Computed values

Al3CuIn2Y3 in P-62m / BLYP / formation energy from the elements: -0.48 eV atom⁻¹
Br6Mg2Sr in P-62m / PET-MAD-S 1.6 (machine-learned potential) / mean atomic volume: 27.3 Å³/atom